Task: estimate the DFT (r2SCAN) result for VRhZn (P4/nmm) (-3% biaxial strain in the (001) plane).
Answer: lowest zone-center optical phonon frequency (negative if imaginary) 86.17 cm^-1

Task: estimate the DFT (LDA) result for Ge3Sb4 (Fd-3m).
Answer: density of states N(E) averaged over approximately E_F ± 0.4 eV 0.692 states/eV per atom